r²SCAN+rVV10 gives an unsupported ultrathin film of alpha-phase Ga2O3 (corundum, R-3c) consisting of 7 cation layers parallel to (11-20) (indexed on a 5.0 × 5.0 × 13.4 Å cell, bare) (remark: not checked against measurements) a surface stress along the cell's 5.33 Å edge (positive if tensile) of 1.39 N/m, a surface stress perpendicular to the cell's 5.33 Å edge (positive if tensile) of 3.82 N/m and a magnitude of the shear surface stress along the cell's 5.33 Å edge of 1.12 N/m.